Ru2SrBaO6 (space group Amm2), +2.4% axial strain in the [100] direction
functional: SevenNet-l3i5 (machine-learned potential)
average volume per atom: 13 Å³ per atom